- ScCu$_{2}$InO$_{4}$ [C2/m]: PBE+U (remark: doubtful) hole eff. mass (directional harmonic avg.) 2.831 m_0